DFT results

compound	case	functional	remark	Mo 3d5/2 binding energy (referenced to the vacuum level of the adsorbate-free surface, calibrated to one measured line) [eV]
α-cristobalite SiO2(101) with 4.9 single silanols per nm²	Mo atom (in CH3Cl3Mo; bonded to C and 3 Cl, and to O of the surface) of the adsorbed product of the step O-MoCl4* + AlMe3 → O-MoMeCl3* + AlMe2Cl (earlier: MoCl5 binds at O-H and loses Cl as HCl), coverage 0.61 per nm²	r²SCAN ΔSCF on r²SCAN+rVV10 geometries	its lab check passed, but had no case like this; its calibration, in a metal, may not carry over; the product may have lower forms; about the mean of a spin-split line; functionals disagree widely; less sure for a transition metal in a compound	237.98